Simulation summary

GeRu2Zn (Fm-3m, #225) was studied in r²SCAN, where its wavelength of the dip in reflectivity equals 630 nm and its reflectance at the dip minimum equals 26 %. Within r2SCAN+rVV10, SeTeTi (C2/m, #12) is found to have a wavelength of the dip in reflectivity of 540 nm and a reflectance at the dip minimum of 31 %. Pt6CuSn (Fm-3m) was studied in r²SCAN, where its wavelength of the dip in reflectivity equals 740 nm and its reflectance at the dip minimum equals 62 %. AlLiOY2 (P4/mmm, #123) was studied in r²SCAN, where its wavelength of the dip in reflectivity equals 400 nm and its reflectance at the dip minimum equals 39 %. Within r2SCAN+rVV10, GaSeSn (R-3m, #166) is found to have a wavelength of the dip in reflectivity of 460 nm and a reflectance at the dip minimum of 30 %. Within r²SCAN, Ir2Sr (Fd-3m, #227) is found to have a wavelength of the dip in reflectivity of 660 nm and a reflectance at the dip minimum of 69 %. Within r²SCAN, SnTi3 (Pm-3m, #221) is found to have a wavelength of the dip in reflectivity of 400 nm and a reflectance at the dip minimum of 41 %. Within r2SCAN+rVV10, Bi5NaTi3 (P6/mmm, #191) is found to have a wavelength of the dip in reflectivity of 660 nm and a reflectance at the dip minimum of 40 %. NiSnTi (Pnma, #62) was studied in r²SCAN, where its wavelength of the dip in reflectivity equals 480 nm and its reflectance at the dip minimum equals 43 %. Within r²SCAN, NiZr2N2 (I4/mmm) is found to have a wavelength of the dip in reflectivity of 460 nm and a reflectance at the dip minimum of 33 %. Within r²SCAN, AgCu4Hf (F-43m, #216) is found to have a wavelength of the dip in reflectivity of 490 nm and a reflectance at the dip minimum of 52 %. Within r²SCAN, NTi3V (Pm-3m, #221) is found to have a wavelength of the dip in reflectivity of 500 nm and a reflectance at the dip minimum of 47 %. MoSi2-type PdZr2 (I4/mmm, #139) was studied in r²SCAN, where its wavelength of the dip in reflectivity equals 480 nm and its reflectance at the dip minimum equals 57 %. Within r2SCAN+rVV10, AsBaRh (P2_13, #198) is found to have a wavelength of the dip in reflectivity of 740 nm and a reflectance at the dip minimum of 40 %. P2Ti (I4/mcm, #140) was studied in r²SCAN, where its wavelength of the dip in reflectivity equals 400 nm and its reflectance at the dip minimum equals 43 %. Within r²SCAN, Ti8C3N (P63mc) is found to have a wavelength of the dip in reflectivity of 420 nm and a reflectance at the dip minimum of 39 %. Ag2Ba2In3 (C2/m, #12) was studied in r²SCAN, where its wavelength of the dip in reflectivity equals 460 nm and its reflectance at the dip minimum equals 51 %. BaGa4Pd2Pt (R-3m, #166) was studied in r²SCAN, where its wavelength of the dip in reflectivity equals 420 nm and its reflectance at the dip minimum equals 33 %. Within r²SCAN, hcp Tc (P6_3/mmc, #194) is found to have a wavelength of the dip in reflectivity of 400 nm and a reflectance at the dip minimum of 61 %. CaGa3Al4 (P4/mmm) was studied in r²SCAN, where its wavelength of the dip in reflectivity equals 540 nm and its reflectance at the dip minimum equals 60 %. Within r²SCAN, Ni2ScSn (P6_3/mmc, #194) is found to have a wavelength of the dip in reflectivity of 440 nm and a reflectance at the dip minimum of 42 %. Within r2SCAN+rVV10, PSbY2 (R-3m, #166) is found to have a wavelength of the dip in reflectivity of 540 nm and a reflectance at the dip minimum of 33 %. HfMg2Rh4Zr (P4/mmm, #123) was studied in r²SCAN, where its wavelength of the dip in reflectivity equals 580 nm and its reflectance at the dip minimum equals 32 %. Within r²SCAN, RuIrZnGe (F-43m) is found to have a wavelength of the dip in reflectivity of 740 nm and a reflectance at the dip minimum of 33 %.